DFT results

crystal & system & functional & remark & Q_Bader of Si (ground state) [e] & net Bader charge of the core-ionized silicon atom, core-hole charge included [e] \\
\hline
pristine β-Si3N4(10-10) & surface Si atom (bonded to 3 N; 0.1 Å below the adsorbate-free surface's top heavy atom) beside intact adsorbed O3, coverage = 0.76/nm2 & r²SCAN on r²SCAN+rVV10 geometries & a bond of the surface opens & 2.96 & 2.78 \\